Simulation summary

Compound & Symmetry & System & Method & Result \\
\hline
AlBN$_{2}$ & Pmm2 & at 1.5 GPa & r²SCAN+rVV10 & d$_{max}$ from N to its first coordination shell 1.554 Å; relative volume variation -3.733 % \\
beta-NaFeO2-type ZnGeN$_{2}$ & - & -1.2% biaxial strain in the (010) plane & PBE & d$_{max}$ from N to its first coordination shell 2.064 Å; out-of-plane strain normal to (010) 0.839 % \\
Ge3Si3N8 & Pm & -1% uniaxial strain along [001] & PBEsol & d$_{max}$ from N to its first coordination shell 1.849 Å; mean strain normal to the load axis 0.294 % \\
Hf2ZrTiN4 & Pmm2 & -2% biaxial strain in the (001) plane & PBE & d$_{max}$ from N to its first coordination shell 2.309 Å; out-of-plane strain normal to (001) 1.443 % \\
Ge$_{2}$HfN$_{4}$ & Pm & +3% biaxial strain in the (010) plane & PBEsol & d$_{max}$ from N to its first coordination shell 2.139 Å; out-of-plane strain normal to (010) -1.450 % \\
orthorhombic ZnSiN$_{2}$ & Pna2$_{1}$ & +2% biaxial strain in the (010) plane & PBE & d$_{max}$ from N to its first coordination shell 1.780 Å; out-of-plane strain normal to (010) -1.246 % \\
YSc2N3 & Cmcm & -0.75% uniaxial strain along [010] & PBE & d$_{max}$ from N to its first coordination shell 2.373 Å; mean strain normal to the load axis 0.304 % \\
TaNbV$_{2}$N$_{4}$ & Pmm2 & - & PBEsol & d$_{max}$ from N to its first coordination shell 2.171 Å \\